First-principles data

* Sc6Se3Te4S2, 2D sheet: HSE03 (remark: doubtful: it includes the strain energy of another functional's geometry) ΔE_mix vs. isostructural 2D Sc2SeTe2 and 2D Sc2SeS2 27.23 meV per atom